Computed values

r²SCAN predicts that C at the Mo(110)/β-Si3N4(0001) coincidence interface (1 solute per 1.05 nm², 15:2 surface unit cell match, twist angle 19.5°, Si3N4 strain 3.6% and 1.5%) (remark: not checked against measurements; an idealized interface, with no sites tried inside the Si3N4; a lower structure may exist; the fracture surfaces are metastable; the parted face has a broken bond, near which the guest sits; includes a transfer of charge that parted faces wouldn't have) has an interstitial-solute segregation energy to the Si3N4 fracture surface from bulk molybdenum (negative for favorable segregation) of -1.19 eV.